a learned potential, harmonic, on a structure that the potential relaxed and DFT didn't run on ammonia gallane (R3m) finished: lowest optical phonon at Γ (negative if imaginary) by a learned potential = 165 cm⁻¹, highest phonon at Γ without the LO shift by a learned potential = 3520 cm⁻¹, lowest phonon among the waves that double the cell (negative if imaginary) by a learned potential = 46 cm⁻¹, most imaginary phonon (negative, or 0 if there is none) by a learned potential = 0 cm⁻¹, top of the phonon spectrum by a learned potential = 3525 cm⁻¹, mean phonon frequency by a learned potential = 1129 cm⁻¹
PET-MAD, harmonic (on a structure that the potential relaxed and DFT didn't) run on Ti3O (P-31m) finished: lowest optical phonon at Γ (negative if imaginary) by a learned potential = 163 cm⁻¹, highest phonon at Γ without the LO shift by a learned potential = 466 cm⁻¹, lowest phonon among the waves that double the cell (negative if imaginary) by a learned potential = 108 cm⁻¹, most imaginary phonon (negative, or 0 if there is none) by a learned potential = 0 cm⁻¹, top of the phonon spectrum by a learned potential = 466 cm⁻¹, mean phonon frequency by a learned potential = 283 cm⁻¹
a learned potential, harmonic, on a structure that the potential relaxed and DFT didn't run on hafnium monohydride (F-43m), element: H finished: lowest optical phonon at Γ (negative if imaginary) by a learned potential = 1234 cm⁻¹, highest phonon at Γ without the LO shift by a learned potential = 1234 cm⁻¹, lowest phonon among the waves that double the cell (negative if imaginary) by a learned potential = 63 cm⁻¹, most imaginary phonon (negative, or 0 if there is none) by a learned potential = 0 cm⁻¹, top of the phonon spectrum by a learned potential = 1234 cm⁻¹, mean phonon frequency by a learned potential = 659 cm⁻¹
a learned potential, harmonic, on a structure that the potential relaxed and DFT didn't run on scandium(III) selenide (Fddd) finished: lowest optical phonon at Γ (negative if imaginary) by a learned potential = 61 cm⁻¹, highest phonon at Γ without the LO shift by a learned potential = 311 cm⁻¹, lowest phonon among the waves that double the cell (negative if imaginary) by a learned potential = 38 cm⁻¹, most imaginary phonon (negative, or 0 if there is none) by a learned potential = 0 cm⁻¹, top of the phonon spectrum by a learned potential = 321 cm⁻¹, mean phonon frequency by a learned potential = 172 cm⁻¹